Simulation summary

r2SCAN meta-GGA run on Ti4Mo3 (C2/m), (110) surface, 8.0 Å film finished: surface energy per unit area = 2.34 J m⁻²
r²SCAN+rVV10 run on Y3Pd2Zn (P-3m1), (10-10) surface, 8.5 Å film finished: surface energy per unit area = 1.35 J m⁻²
DFT (PBEsol) run on strontium metasilicate (SrSiO3) (#33), (010)-oriented surface, 16.9 Å thick layer finished: surface energy per unit area = 0.59 J m⁻²
DFT (PBEsol) run on MoNi2Si3 (R3m), (11-20) surface, 3.7 Å film finished: surface energy per unit area = 1.92 J m⁻²
r2SCAN meta-GGA run on Ag3Te (10-10) (#194), 10.7 Å thick layer finished: surface energy per unit area = 0.25 J m⁻²
r2SCAN meta-GGA run on Al3PdSr (100) (#107), 13.0 Å thick layer finished: surface energy per unit area = 1.09 J m⁻²
r²SCAN+D3(BJ)-ATM run on Al2CuPd6 (100) (#69), 8.0 Å thick layer finished: surface energy per unit area = 1.88 J m⁻²
DFT (PBEsol) run on cobalt monosilicide (CoSi) (#62), (100)-oriented surface, 10.6 Å thick layer finished: surface energy per unit area = 3.17 J m⁻²
PET-MAD-S 1.6 (machine-learned potential) run on Nb3W2Mo4 (P-3m1), (10-10) surface, 11.7 Å film finished: surface energy per unit area = 3.11 J m⁻²
DFT (PBEsol) run on Ge2STe (P21/m), (010) surface, 6.0 Å film finished: surface energy per unit area = 0.39 J m⁻²
PBEsol+D3 run on In4PAs3 (Pmn21), (100) surface, 8.5 Å film (remark: doubtful: it includes the strain energy of another functional's geometry) finished: surface energy per unit area = 0.72 J m⁻²
HISS run on Cu2GeS2Se (010) (#44), 5.6 Å thick layer (remark: doubtful: it includes the strain energy of another functional's geometry) finished: surface energy per unit area = 0.35 J m⁻²
HSE12 run on BiPd3 (100) (#51), 21.1 Å thick layer (remark: doubtful: it includes the strain energy of another functional's geometry) finished: surface energy per unit area = 0.93 J m⁻²
r2SCAN meta-GGA run on Sn4CoMn (100) (#97), 9.6 Å thick layer (remark: doubtful) finished: surface energy per unit area = 0.74 J m⁻²
DFT (PBEsol) run on PtLu2 (010) (#62), 9.2 Å thick layer finished: surface energy per unit area = 1.30 J m⁻²
DFT (PBEsol) run on ordered Ba0.5Sr0.5 (110) (#141), 10.1 Å thick layer finished: surface energy per unit area = 0.39 J m⁻²